Calculated properties

At the PBEsol level, Ba<sub>2</sub>NF (R-3m, rhombohedral) ((0001) biaxial strain, ε = +0.8%) (remark: without LO-TO splitting) shows a maximum zone-center phonon frequency (no LO-TO splitting) of 379 cm-1.